{"formula": "adsorbate-free Al(111)", "case": "Cl atom (bonded to Zr, and to Al of the surface; one of 2 alike) of intact adsorbed ZrCl4, 0.91 nm⁻² coverage", "xc": "r2SCAN+rVV10", "bond length d(Cl-Zr) [Å]": 2.58, "adsorbate–substrate bond distance d(Cl–Al) [Å]": 2.35, "height h above the top non-H atom of the adsorbate-free slab [Å]": 2.7}
{"formula": "amorphous In-Ga-Zn oxide (In:Ga:Zn = 2:1:2)", "case": "O vacancy (charge +1; the missing O was bonded to 1 In and 2 Ga; nearest metals Ga at 1.7 Å, Ga at 1.9 Å, In at 2.6 Å, Ga at 3.1 Å and Zn at 3.4 Å)", "xc": "r2SCAN meta-GGA", "remark": "not checked against measurements; a learned potential made the glass; this form is never the stable one in HSE06", "standard deviation of the full EPR spectrum due to In, Ga and H hyperfine splittings [mT]": 55.6, "rms width of the whole ESR spectrum from In, Ga and H hyperfine coupling with the dominant nucleus omitted [mT]": 34.2, "spin participation number divided by the number of atoms in the cell (N ≈ 160)": 0.056}
{"formula": "Ag at the coincidence-lattice interface between Cu(111) and Si-terminated 3C-SiC(111)", "case": "interfacial solute density of one atom per 0.72 nm², 13:9 surface cells in coincidence at 13.9°, SiC side strained by -1.4% and -1.4%", "xc": "r2SCAN meta-GGA", "remark": "not checked against measurements; an idealized interface, with no sites tried inside the SiC; the conductor would break within itself first", "E_seg^FS, solute from a bulk substitutional site in Cu to the Cu fracture surface (negative = binding) [eV]": -0.58}
{"formula": "vacuum-separated HfO₂ (100) slab containing 8 cation planes and constructed from the non-centrosymmetric orthorhombic structure (space group Pca2_1)", "case": "polar axis [001], H₂O-covered surfaces (2 H₂O/25 Å² each)", "xc": "r2SCAN+rVV10", "remark": "not checked against measurements; sensitive to the arrangement of H; the k-mesh can miss a band edge", "bulk-referenced electron affinity (average of the two surfaces) [eV]": 1.26}
{"formula": "Pca21-phase HfO₂ doped with 6.25% Al and 6.25% Sc (cation-site basis) and containing 3.12% compensating O vacancies (O-site basis)", "case": "cell and ions relaxed to zero stress, single Hf₂₈Al₂Sc₂O₆₂ SQS cell, single-domain state, 1 along the long axis, 3 along P measured from the fluorite phase", "xc": "DFT (PBEsol)", "remark": "not checked against measurements; uncertain, as one strain is very soft", "d31 [pm/V]": 12.3, "d32 [pm/V]": -17.4, "d15 [pm/V]": -8.9, "d24 [pm/V]": 68.1}
{"formula": "elementary step CH₂NH₂* + * → CH₂NH* + H* on TaSi₂(101̄2) with Si termination", "xc": "rev-vdW-DF2", "N-H bond length in the transition state (breaking bond) [Å]": 1.60, "magnitude of the TS imaginary frequency with the slab atoms held fixed [cm^-1]": 1159, "net adsorbate charge at the transition state from Bader analysis [e]": -1.14, "ZPE(TS) − ZPE(reactant state) [eV]": -0.24}
{"formula": "a shorted capacitor of tetragonal (P4mm) PbTiO3 (001) between Co-ended CoAl(001) electrodes", "case": "17 cation planes thick, ending in TiO2, CsCl-type CoAl strained to fit the film, abrupt single-domain model", "xc": "PBEsol with a finer k-mesh on r2SCAN+rVV10 geometries", "remark": "the same calculation in r2SCAN+rVV10 missed its lab check; carriers spilled into the film in r2SCAN+rVV10, so barriers and fields reflect a pinned band edge, not the interface; includes any change in the interface's bonding", "change in electron Schottky barrier height on polarization reversal (P away from minus toward the electrode) [eV]": 0.90}
{"formula": "the gas-phase reaction Mo(NMe2)6 + H2O → Mo(NMe2)5(OH) + HNMe2", "xc": "ωB97M-V//PBE0-D3(BJ)", "remark": "not checked against measurements; the barrier from the reactants' complex may be much higher", "Δ‡H (one step, 298 K, from separated reactants) [kJ mol⁻¹]": 188.2, "activation Gibbs energy ΔG‡ at 298 K and 1 bar for a single step, with separated reactants as the zero of energy [kJ mol⁻¹]": 235, "activation Gibbs energy ΔG‡ at 500 K and 1 bar for a single step, with separated reactants as the zero of energy [kJ mol⁻¹]": 268, "activation Gibbs energy ΔG‡ at 700 K and 1 bar for a single step, with separated reactants as the zero of energy [kJ mol⁻¹]": 299}
{"formula": "gas-phase reaction W(PF3)4 → W(PF3)3 + PF3", "xc": "ωB97M-V//PBE0-D3(BJ)", "remark": "this method missed its lab check", "bond strength as the dissociation enthalpy at T = 298 K [kJ mol⁻¹]": 169.1, "Gibbs energy change on reaction at 298 K and 1 bar [kJ mol⁻¹]": 118, "Gibbs energy change on reaction at 500 K and 1 bar [kJ mol⁻¹]": 82, "Gibbs energy change on reaction at 700 K and 1 bar [kJ mol⁻¹]": 46}
{"formula": "amorphous In-Ga-Zn oxide (In:Ga:Zn = 1:3:2)", "case": "O atom (bonded to 1 In and 2 Ga; 3.11 Å from the defect) at an O vacancy (charge 0; the missing O was bonded to 2 Ga and 1 Zn; nearest metals Ga at 1.6 Å, Ga at 1.7 Å, Zn at 1.8 Å, Ga at 3.7 Å and Zn at 3.9 Å)", "xc": "r2SCAN meta-GGA", "remark": "such values missed their lab check; a learned potential made the glass", "¹⁷O C_Q [MHz]": 4.66, "asymmetry parameter η of the electric field gradient tensor": 0.89}
{"formula": "entrance complex for the Al(CH₂)(CH₃)₂ + H₂O abstraction channel of the gas-phase Al(CH₃)₃ + OH reaction", "case": "multiplicity: doublet", "xc": "r2SCAN-D4//ωB97X-D3(BJ)", "remark": "not checked against measurements", "relative enthalpy ΔH at 298 K (isolated reactants taken as zero) [kJ mol⁻¹]": -235.9}
{"formula": "gas-phase EI fragmentation pathway ZrOCl + e⁻ → ZrO + Cl⁺ + 2e⁻", "xc": "B2GP-PLYP-D3(BJ)//ωB97X-D3(BJ)", "remark": "not checked against measurements; a ground state's spin is unsure", "minimum energy thermochemically required for the reaction at 0 K [eV]": 17.74}
{"formula": "orthorhombic YF3", "sg": "Pnma", "case": "Ag on Y's site", "xc": "DD-RSH-CAM", "remark": "this charge state isn't settled", "distance between Ag and its nearest neighbor F in the -1 charge state [Å]": 2.12, "Ag off-site displacement, q = -1 [Å]": 0.48, "distance between Ag and its nearest neighbor F in the -2 charge state [Å]": 2.44, "Ag off-site displacement, q = -2 [Å]": 0.09, "distance between Ag and its nearest neighbor F in the -4 charge state [Å]": 2.42, "Ag off-site displacement, q = -4 [Å]": 0.90}
{"formula": "HfO₂/nitrided SiO₂/Si(001)", "case": "O atom (bonded to 2 Si at 1.61 to 1.62 Å with an angle of 141°; 1.7 Å into the amorphous SiO2 from the Si/SiO2 interface at the channel's lower face) in a stack", "xc": "HSE06 ΔSCF", "remark": "atoms' shifts narrowly missed their lab check; one small model of the interface", "O 1s core-electron binding-energy shift ΔE_b against the interior average of the amorphous SiO₂ on the top face of the channel [eV]": 0.21}
{"formula": "Si(100)-p(2×2) (clean, buckled dimers)", "case": "surface Si atom (bonded to 3 Si, and to O of the adsorbate; 0.5 Å below the adsorbate-free surface's top heavy atom) beside intact adsorbed W(CO)6, 0.85 nm⁻² coverage", "xc": "HSE06 ΔSCF on r2SCAN+rVV10 geometries", "remark": "its lab check passed, but had no case like this; at best metastable, as a reacted form is lower", "silicon 2p3/2 ionisation energy referred to the adsorbate-free surface's vacuum level after calibration against a single measured line [eV]": 104.99, "XPS chemical shift of Si 2p3/2 from the substrate component [eV]": 0.70}
{"formula": "gaseous MoCp2Me", "case": "name: bis(cyclopentadienyl)(methyl)molybdenum", "xc": "ωB97M-V without VV10//ωB97X-D3(BJ)", "molecular dipole moment [D]": 1.56}
{"formula": "isolated Rh adatom on 1 ML pseudomorphic Cu/Rh(111)", "xc": "transition-state theory on r2SCAN+rVV10 with PBEsol's prefactor", "remark": "not checked against measurements; the slab's magnetism may be an artefact; the added element's arrangement is assumed; the prefactor is assumed, and may be tenfold off", "rate per path of the adatom exchange mechanism with a surface-layer atom at 25 °C [s⁻¹]": 3.1e+09, "rate per path of the adatom exchange mechanism with a surface-layer atom at 100 °C [s⁻¹]": 1.2e+10, "rate per path of the adatom exchange mechanism with a surface-layer atom at 250 °C [s⁻¹]": 6e+10, "rate per path of the adatom exchange mechanism with a surface-layer atom at 400 °C [s⁻¹]": 1.4e+11}
{"formula": "gas-phase dissociative electron attachment e⁻ + MoCp2F → MoCpF⁻ + Cp", "xc": "r2SCAN-D4//ωB97X-D3(BJ)", "remark": "not checked against measurements", "minimum energy thermochemically required for the reaction at 0 K [eV]": 2.84}
{"formula": "polar orthorhombic (Pca21) ZrO2 with Ti on 6.25% of the cation sites", "case": "(111) film at -1% biaxial strain, one quasi-random Zr30Ti2O64 cell, single domain, axis 1 the long one and 3 along the polarization as counted from fluorite", "xc": "DFT (PBEsol)", "remark": "not checked against measurements", "C11 [GPa]": 370, "C22 [GPa]": 373, "C33 [GPa]": 357, "C23 [GPa]": 123, "C13 [GPa]": 111, "C12 [GPa]": 148}
{"formula": "H-atom loss on electron ionization of gaseous HfH₂Cl₂ (products: HfHCl₂⁺ + H + 2 e⁻)", "xc": "r2SCAN-D4//ωB97X-D3(BJ)", "remark": "not checked against measurements", "minimum energy thermochemically required for the reaction at 0 K [eV]": 10.79}
{"formula": "(3 NH₂ + 1 NH₃) per 4 top Al atoms on AlN(0001)", "case": "reaction N-H* + Mo(NMe2)4 → N-Mo(NMe2)3* + HNMe2 (Mo(NMe2)4 = tetrakis(dimethylamido)molybdenum), simulation cell cross-section 1.00 nm²", "xc": "rev-vdW-DF2//r2SCAN+rVV10", "remark": "r2SCAN+rVV10 missed its lab check on barriers; a lower path may exist; crowded by its periodic images; its electronic state is in doubt; the polar slab has an unscreened field", "activation energy E_a referenced to the adsorbed state [eV]": 1.64, "ΔE‡ relative to the separated reactants [eV]": 1.07}
{"formula": "Al3Ni", "sg": "Pnma", "case": "0.2 at.% excess Al", "xc": "r2SCAN + transition-state theory with r2SCAN vibrations", "remark": "this method missed its lab check on diffusion in compounds; leaves out a mechanism that could be faster; a lower path may exist", "Arrhenius activation energy of the c-axis mass-transport diffusion coefficient of Ni (not the tracer coefficient) at 300 °C [eV]": 2.70, "base-10 logarithm of the net-transport diffusion coefficient of nickel along [001], as distinct from its tracer value, in cm²/s at 100 °C": -38.7, "base-10 logarithm of the net-transport diffusion coefficient of nickel along [001], as distinct from its tracer value, in cm²/s at 300 °C": -26.0, "base-10 logarithm of the net-transport diffusion coefficient of nickel along [001], as distinct from its tracer value, in cm²/s at 400 °C": -22.5, "pre-exponential factor of the net-transport (non-tracer) diffusion coefficient of Ni along the c axis [cm²/s]": 0.005, "c-axis diffusion activation volume of Ni for net transport, not tracer diffusion [atomic volumes]": 0.51}
{"formula": "the reaction RuCl2* → RuCl* + Cl* on Ru(0001)", "xc": "RPBE//rev-vdW-DF2", "reaction barrier measured from the adsorbed reactant [eV]": 0.38}
{"formula": "gas-phase dissociative ionization e⁻ + TiMe2 → TiMe + CH3⁺ + 2 e⁻", "xc": "ωB97M-V//ωB97X-D3(BJ)", "remark": "not checked against measurements", "minimum energy thermochemically required for the reaction at 0 K [eV]": 12.45}
{"formula": "Ir(CH₃CH(CH₂)CH₃)F₅/IrAl(110) (Al/Ir-terminated)", "xc": "r2SCAN+rVV10//rev-vdW-DF2", "remark": "the same calculation in rev-vdW-DF2 missed its lab check; a bond is so stretched that an adsorbate may be little more than its pieces; some starts fell apart, so it may be short-lived", "formation energy taking Ir(s), CH₄(g), HF(g) and H₂(g) as the reference states [eV]": 2.68}
{"formula": "gas-phase dissociation ZrF4(NH3)⁺ (in loosely held pieces) → ZrF3(NH3) + F⁺", "xc": "ωB97M-V//ωB97X-D3(BJ)", "remark": "not checked against measurements", "ΔE of dissociation at 0 K [eV]": 13.78}
{"formula": "non-crystalline In-Ga oxide of metal composition In:Ga = 2:1", "case": "O atom (bonded to 2 In and 1 Ga at 1.86 to 2.14 Å) (the higher in coupling of 2 such), non-defective cell, melt-quench realization 2", "xc": "r2SCAN with semicore states", "remark": "such values missed their lab check; a learned potential made the glass", "¹⁷O C_Q [MHz]": 5.76}
{"formula": "V_O–2H complex near the interface of a-SiO₂ on a-InGaZnO₄", "case": "0.7 angstroms inside the InGaZnO₄ (amorphous) from interface 2", "xc": "r2SCAN meta-GGA", "remark": "one site in one model; one charge is only metastable; the same calculation in HSE06 missed its lab check", "+2/0 trap level above the valence band edge of amorphous InGaZnO₄ [eV]": 2.19}
{"formula": "reaction of HF with GeH₂(OH)(SiH₃) in water to give H₂ and GeHF(OH)(SiH₃)", "case": "un-ionized molecules at 1 M in pure water, without explicit solvation", "xc": "ωB97M-V/SMD//B3LYP-D4", "remark": "checked against only a few measurements; the continuum hydrates HF too weakly", "free-energy change ΔG from reactants to products at 25 °C [kJ mol⁻¹]": -51.6, "ΔE_elec of reaction [kJ mol⁻¹]": -46.9}
{"formula": "Cu2O(100) with 5.6 bridging OH per nm² (a model of copper's native oxide)", "case": "bis(ethylcyclopentadienyl)ruthenium adsorbed on a full inhibitor layer of (dimethylamino)trimethylsilane (bound by SiMe3(NMe2) + H* → SiC3H9* + C2H7N; 2.8 per nm²), less one molecule per cell,, 1.43 nm² cell, gas at 10 Pa", "xc": "transition-state theory on rev-vdW-DF2//r2SCAN+rVV10", "remark": "not checked against measurements; with estimated vibrations", "lg θ_eq for molecular adsorption at 250 °C, with no reactions considered": -8.2}
{"formula": "O-atom loss on electron ionization of gaseous GeOCl (products: GeCl⁺ + O + 2 e⁻)", "xc": "B2GP-PLYP-D3(BJ)//ωB97X-D3(BJ)", "remark": "not checked against measurements", "minimum energy thermochemically required for the reaction at 0 K [eV]": 11.20}
{"formula": "gas-phase EI fragmentation pathway InH₃(AsH₃) + e⁻ → InH₂(AsH₃) + H⁺ + 2e⁻", "xc": "r2SCAN-D4//ωB97X-D3(BJ)", "remark": "not checked against measurements", "minimum energy thermochemically required for the reaction at 0 K [eV]": 16.57}